polar orthorhombic ZrO2 (space group Pca2_1) with 12.5% of the cations replaced by Sc and 6.25% by Mo, zero stress, single Zr26Sc4Mo2O64 SQS, homogeneous polarization switching via Pbcm, O ions crossing the cation planes by LDA (remark: not checked against measurements) → transition-state energy for polarization switching, relative to the initial polar state 137.2 meV per formula unit, energy of the switched state relative to the initial state, with the dopant sites unchanged -0.9 meV per formula unit, switched charge density along c divided by two (Ps) 69.8 μC/cm2
wurtzite AlN co-doped with In (4.17% of cation sites) and Gd (4.17% of cation sites), zero stress, single Al44In2Gd2N48 SQS, lowest-energy unconstrained switching path found, 48 f.u. reversed by LDA (remark: not checked against measurements) → transition-state energy for polarization switching, relative to the initial polar state 84.0 meV per formula unit
polar orthorhombic (Pca21) HfO2 with La on 6.25% of the cation sites and Nb on 6.25% of the cation sites, (001) film at -2% biaxial strain, one quasi-random Hf28La2Nb2O64 cell, uniform polarization reversal with oxygen crossing the cation planes, through Pbcm by PBEsol (remark: not checked against measurements) → transition-state energy for polarization switching, relative to the initial polar state 131.2 meV per formula unit, energy of the switched state relative to the initial state, with the dopant sites unchanged 1.5 meV per formula unit, switched charge density along c divided by two (Ps) 67.6 μC/cm2
orthorhombic Pca2₁ ZrO2, biaxial strain -3% in the (101) film plane, domain-wall-free switching along the path that swaps polar and spacer layers by r²SCAN+rVV10 (remark: not checked against measurements) → transition-state energy for polarization switching, relative to the initial polar state 29.1 meV per formula unit, switched charge density along c divided by two (Ps) 60.7 μC/cm2, out-of-plane spontaneous polarization 45.0 μC/cm2
vacancy-compensated Y-doped Pca2₁ HfO2, Y on 12.5% of cation sites and vacancies on 3.12% of O sites, (111) film, in-plane biaxial strain 0%, a single quasi-random Hf28Y4O62 configuration, best (lowest) unconstrained path found for reversing P in 32 f.u. by PBEsol (remark: not checked against measurements) → transition-state energy for polarization switching, relative to the initial polar state 33.8 meV per formula unit
polar orthorhombic (Pca21) Hf0.5Zr0.5O2 with Ba on 3.12% of the cation sites and compensating vacancies on 1.56% of the O sites, (111) film at +2% biaxial strain, one quasi-random Zr16Hf15BaO63 cell, uniform polarization reversal with the polar and spacer layers swapping roles by HSE06 on r²SCAN+rVV10 geometries (remark: not checked against measurements; may be too low, as this method's own top may lie elsewhere; another path to the same state is lower) → transition-state energy for polarization switching, relative to the initial polar state 35.2 meV per formula unit
wurtzite GaN co-doped with Mg (16.7% of cation sites) and Si (16.7% of cation sites), (0001) film, in-plane biaxial strain 0%, a single quasi-random Ga32Mg8Si8N48 configuration, best (lowest) unconstrained path found for reversing P in 48 f.u. by r²SCAN+rVV10 (remark: not checked against measurements) → transition-state energy for polarization switching, relative to the initial polar state 101.2 meV per formula unit
vacancy-compensated Zn-doped Pca2₁ Hf0.5Zr0.5O2, Zn on 3.12% of cation sites and vacancies on 1.56% of O sites, (001) film, in-plane biaxial strain +2%, a single quasi-random Zr16Hf15ZnO63 configuration, best (lowest) unconstrained path found for reversing P in 32 f.u. by r2SCAN (remark: not checked against measurements; the path passes a structure below both polar states; its saddle is one of uniform reversal) → transition-state energy for polarization switching, relative to the initial polar state 11.7 meV per formula unit
lanthanum-substituted HfO2 in the polar oIII phase (Pca2_1, 12.5 cat.% dopant aggregated on neighboring cation sites, compensated by V_O on 3.12% of the O sublattice), homogeneous switching, Pca2_1 → Pbcm → Pca2_1 with O crossing the cation planes, stress-free Hf28La4O62 cell by LDA (remark: not checked against measurements; the polar phase is strongly distorted) → transition-state energy for polarization switching, relative to the initial polar state 223.4 meV per formula unit, energy of the switched state relative to the initial state, with the dopant sites unchanged -0.1 meV per formula unit, switched charge density along c divided by two (Ps) 82.7 μC/cm2
wurtzite-structure ZnO with 33.3% of its cation sites occupied by Mn, zero stress, single Zn32Mn16O48 SQS, homogeneous polarization switching via the nonpolar h-BN-like phase by HSE06 on r²SCAN+rVV10 geometries (remark: not checked against measurements; an electronic state is unsure; a structure has almost no gap, so the k-mesh may be too coarse) → transition-state energy for polarization switching, relative to the initial polar state 91.7 meV per formula unit
wurtzite GaN co-doped with Ca (16.7% of cation sites) and Zr (16.7% of cation sites), (0001) film, -2% biaxial strain, Ga32Ca8Zr8N48 SQS cell, homogeneous polarization switching via the h-BN-like structure by PBEsol (remark: not checked against measurements) → transition-state energy for polarization switching, relative to the initial polar state 384.5 meV per formula unit, energy of the switched state relative to the initial state, with the dopant sites unchanged -1.8 meV per formula unit, switched charge density along c divided by two (Ps) 123.3 μC/cm2
ZrO2 in the polar orthorhombic phase (space group Pca2_1, No. 29) with uncompensated V_O on 1.56% of O sites, (001) film at 0% biaxial strain, Zr32O63 cell, lowest unconstrained path found for polarization reversal in 32 formula units by PBEsol (remark: not checked against measurements; a path that begins at a vacancy wasn't tried) → transition-state energy for polarization switching, relative to the initial polar state 30.8 meV per formula unit
vacancy-compensated Ga-doped Pca2₁ ZrO2, Ga on 6.25% of cation sites and vacancies on 1.56% of O sites, biaxially strained (-1%) (001) film, single Zr30Ga2O63 SQS, coherent polarization reversal, O-crossing path through Pbcm (cation planes traversed) by LDA (remark: not checked against measurements) → transition-state energy for polarization switching, relative to the initial polar state 119.8 meV per formula unit, energy of the switched state relative to the initial state, with the dopant sites unchanged 11.1 meV per formula unit, switched charge density along c divided by two (Ps) 71.5 μC/cm2
polar orthorhombic ZrO2 (space group Pca2_1) with 6.25% of the cations replaced by Al and 6.25% by Ta, biaxially strained (-2%) (001) film, single Zr28Al2Ta2O64 SQS, coherent polarization reversal, O-crossing path through Pbcm (cation planes traversed) by PBEsol (remark: not checked against measurements) → transition-state energy for polarization switching, relative to the initial polar state 111.7 meV per formula unit, energy of the switched state relative to the initial state, with the dopant sites unchanged 1.5 meV per formula unit, switched charge density along c divided by two (Ps) 70.1 μC/cm2
polar orthorhombic HfO2 (space group Pca2_1) with 6.25% of the cations replaced by Al and 6.25% by Ta, (001) epitaxial film, biaxial strain of 0%, alloy modelled by one Hf28Al2Ta2O64 SQS, spatially uniform switching where the spacer layers turn polar and the polar layers turn into spacers by r2SCAN (remark: not checked against measurements) → transition-state energy for polarization switching, relative to the initial polar state 34.5 meV per formula unit, energy of the switched state relative to the initial state, with the dopant sites unchanged 9.1 meV per formula unit, switched charge density along c divided by two (Ps) 45.9 μC/cm2
wurtzite GaN co-doped with Zn (8.33% of cation sites) and Zr (8.33% of cation sites), (0001) film, +2% biaxial strain, Ga40Zn4Zr4N48 SQS cell, homogeneous polarization switching via the h-BN-like structure by r2SCAN (remark: not checked against measurements) → transition-state energy for polarization switching, relative to the initial polar state 359.0 meV per formula unit, energy of the switched state relative to the initial state, with the dopant sites unchanged -1.4 meV per formula unit, switched charge density along c divided by two (Ps) 118.1 μC/cm2
vacancy-compensated Ho-doped Pca2₁ ZrO2, Ho on 6.25% of cation sites and vacancies on 1.56% of O sites, zero stress, single Zr30Ho2O63 SQS, homogeneous polarization switching via Pbcm, O ions crossing the cation planes by PBEsol (remark: not checked against measurements) → transition-state energy for polarization switching, relative to the initial polar state 135.9 meV per formula unit, energy of the switched state relative to the initial state, with the dopant sites unchanged 2.4 meV per formula unit, switched charge density along c divided by two (Ps) 66.3 μC/cm2
vacancy-compensated La-doped Pca2₁ Hf0.5Zr0.5O2, La on 12.5% of cation sites and vacancies on 3.12% of O sites, biaxially strained (0%) (001) film, single Hf14Zr14La4O62 SQS, coherent polarization reversal, O-crossing path through Pbcm (cation planes traversed) by r2SCAN (remark: not checked against measurements; includes an atom's hop to another site) → transition-state energy for polarization switching, relative to the initial polar state 181.1 meV per formula unit, energy of the switched state relative to the initial state, with the dopant sites unchanged 53.6 meV per formula unit, switched charge density along c divided by two (Ps) 74.2 μC/cm2
wurtzite Al0.67Sc0.33N co-doped with Ca (4.17% of cation sites) and Hf (4.17% of cation sites), zero stress, single Al28Sc16Hf2Ca2N48 SQS, homogeneous polarization switching via the nonpolar h-BN-like phase by PBEsol (remark: not checked against measurements) → transition-state energy for polarization switching, relative to the initial polar state 40.5 meV per formula unit, energy of the switched state relative to the initial state, with the dopant sites unchanged 12.0 meV per formula unit, switched charge density along c divided by two (Ps) 100.6 μC/cm2
wurtzite GaN co-doped with Sr (25% of cation sites) and Zr (25% of cation sites), zero stress, single Ga24Sr12Zr12N48 SQS, homogeneous polarization switching via the nonpolar h-BN-like phase by PBEsol (remark: not checked against measurements) → transition-state energy for polarization switching, relative to the initial polar state 173.5 meV per formula unit, energy of the switched state relative to the initial state, with the dopant sites unchanged -3.0 meV per formula unit, switched charge density along c divided by two (Ps) 97.9 μC/cm2
vacancy-compensated Sc-doped Pca2₁ HfO2, Sc on 6.25% of cation sites and vacancies on 1.56% of O sites, (001) film, in-plane biaxial strain -2%, a single quasi-random Hf30Sc2O63 configuration, best (lowest) unconstrained path found for reversing P in 32 f.u. by LDA (remark: not checked against measurements; the path passes a structure below both polar states) → transition-state energy for polarization switching, relative to the initial polar state 30.6 meV per formula unit